Computed values

1. dried amorphous SiO2, with strained, exposed Si and 1.4 free OH per nm², HfCl4 adsorbed on a full inhibitor layer of butanethiol (bound by BuSH → C4H9S* + H*; 0.7 per nm²), 1.45 nm² cell: r2SCAN+rVV10 (remark: not checked against measurements; one patch of a glass that a learned potential made; the slab has a lower form) molecular adsorption energy (negative if bound) -1.05 eV
2. tetragonal B2 C1 La1 Rh2 (I4/mmm), structure optimized with r2SCAN: LAK + Boltzmann transport with a constant mean free path (remark: the same calculation in r2SCAN missed its lab check) 295 K Hall concentration (unsigned, from the mean Hall coefficient) 3.30 ×10²² cm⁻³, Hall mobility at 295 K normalized to a 1 nm mean free path 1.27 cm² V⁻¹ s⁻¹
3. a-HfO2 with an OH site density of 6.7 sites/nm², H2O adsorbed on a full inhibitor layer of (dimethylamino)trimethylsilane (bound by SiMe3(NMe2) + H* → SiC3H9* + C2H7N; 2.5 per nm²), surface cell area 1.19 nm², p = 10 Pa: transition-state theory on HSE06-D3(BJ)//r2SCAN+rVV10 (remark: r2SCAN+rVV10 missed its lab check on layers' densities and losses; one patch of a glass that a learned potential made) log10 of the fractional coverage of physisorbed or chemisorbed intact molecules in equilibrium with the gas at 250 °C, not counting reactions -4.3
4. first transition state in the aqueous cleavage of the Ge-N bond of Ge(OH)3-NHGe(OH)3 (a cluster model of the oxidised surface of a nitride of Ge) by F⁻, 3 further explicit waters, etchant at 1 mol/L, associative path; at this point: Ge-F forms: ωB97M-V/SMD//B3LYP-D4 bond order (Wiberg) of the Ge–N linkage to the departing fragment 0.76, central Ge atomic charge (IAO) 1.71 e, leaving N atom charge (IAO) -1.09 e, Wiberg index of the developing Ge···F bond 0.14